Formula	Space group	Case	Functional	Result
calcite-type FeBO3	R-3c	interstitial H	r2SCAN+U	binding energy (BE) of one additional H atom -0.31 eV; volume change on inserting one H atom 7.0 Å^3; change in total magnetization of the cell upon insertion of one H atom 1 Bohr magnetons
SrSc3Os2Ge	P4/nmm	-	r2SCAN	density ρ 7.63 g/cm³; energy above the lowest-energy combination of other phases 27 meV atom⁻¹; E_coh 5.45 eV/atom; density of states at the Fermi level 0.52 per eV per atom
HgOs4Sb12	Im-3	(110) facet	r2SCAN	surface energy per unit area 0.79 J/m^2
GaZn3	P6_3/mmc	-	r2SCAN	bulk elastic modulus 69 GPa
strontium metagermanate	P-1	-	HSE06	formation energy -2.37 eV/atom
MgSi7P2	I-4m2	-	r2SCAN	volume 20.5 Å3/atom
SnPd5Sc	P4/mmm	(113) facet	r2SCAN	work function φ 4.54 eV
Au2Ti3N2	R-3m	-	r2SCAN	magnetic moment per atom 0.00 Bohr magnetons per atom
Ir3Os5W5Ti3Li3Si8	Amm2	-	r2SCAN	formation energy -0.49 eV/atom
InMg2SbO6	R3	-	r2SCAN	volume 11.2 Å3/atom
Ru4GdCsSi2As2	P4/mmm	-	r2SCAN	surface energy weighted by Wulff facet area fractions 0.72 J/m^2; Wulff area fraction of the main facet family 68 %; particle flatness (Wulff model) 4.48; particle elongation (Gibbs–Wulff construction) 1; sphericity Ψ of the equilibrium particle shape 0.66; formation energy at a particle size of 5 nm -0.575 eV/atom
lithium bichromate	C2/c	-	r2SCAN+rVV10	density ρ 2.76 g/cm³; energy above the lowest-energy combination of other phases -1 meV atom⁻¹; E_coh 4.79 eV/atom
palladium(IV) oxide	Pnma	-	r2SCAN	volume 11.0 Å3/atom
TaScB3	Cmcm	nonmagnetic calculation	r2SCAN	volume 10.4 Å3/atom
NbW2S5Cl	R3m	-	HSE06+D3	volume 17.2 Å3/atom
Hf30AuSbC15Br29	Cm	-	r2SCAN	density ρ 7.85 g/cm³; E_coh 5.89 eV/atom; density of states at the Fermi level 0.09 per eV per atom
HfScN2	I4_1/amd	-	r2SCAN	magnetic moment per atom 0.00 Bohr magnetons per atom
Sn11Li8SBr32	C2/m	-	HSEsol	theoretical band gap Eg 2.70 eV
Al3NbO4(PO4)2	C2221	-	r2SCAN	electronic part of the relative permittivity at the r²SCAN level 2.20
HfScLi2N3	R3m	-	r2SCANh	formation energy -1.59 eV/atom
zinc carbodiimide	I-42d	-	r2SCAN+rVV10	magnetic moment per atom 0.00 Bohr magnetons per atom
Rb6Cu3Mn2TaSe4S8	Fddd	-	HSE06	theoretical band gap Eg 0.80 eV
ScRu2Si2	I4/mmm	face: (0 0 1)	r2SCAN+rVV10	contribution of {001} to the surface area of the equilibrium crystal shape (ECS) 11 %
SnZr3N2	P6_3/mmc	-	r2SCAN	volume 15.4 Å3/atom